First-principles data

Formula & Case & Functional & Remark & Wall width w from the largest gradient between rows [angstrom] & Polar displacement ratio u_max/u_0 (peak between walls over uniform layer) \\
\hline
neutral 180° domain wall in monolayer SiSe of the SnS type & initial wall position on a row containing the top metal, 10-cell supercell holding two walls & PBEsol & not checked against measurements; the wall may be at a saddle, and functionals differ widely & 9.4 & 0.91 \\